{"compound": "Mn7Fe", "space_group": "Im-3m, #229", "method": "DFT-r2SCAN", "bulk modulus [GPa]": 92}